DFT results

GW (G0W0 from PBE) predicts that trigonal Cu₂InGaO₄ (space group #164) (+1.12% [1-100]/[0001] shear strain) has a calculated minimum direct band gap of 2.242 eV.

r²SCAN gives WZ gallium arsenide a calculated minimum direct band gap of 0.945 eV. In experiments on GaAs (zincblende, F-43m), the band gap is 1.43 eV.